Simulation summary

formula; system; method; remark; result
GaN; Mn–Ge defect pair (Mn(Ga)–Ge(Ga)), charge 0, spin 5/2, about C1 symmetry, nucleus: N with 1 Ge at 1.83 Å, 2 Ga at 1.94 to 1.95 Å and 1 Mn at 2.11 Å, 2.11 Å from the atom with the most spin; r2SCAN on HSE06 geometries; -; "¹⁴N nuclear quadrupole coupling constant -1.90 MHz; atomic spin population (Voronoi partitioning) 0.069 electrons"
h-BN; Be–B defect pair (Be(B)–B(N)), at the measured lattice, charge 0, spin 1/2, about Cs symmetry, nucleus: N with 3 B at 1.41 to 1.46 Å, 2.66 Å from the atom with the most spin, mean of 2 alike; DD-PBE0 on HSE06 geometries; the sign means little, as η is near 1; ¹⁴N nuclear quadrupole coupling constant -0.52 MHz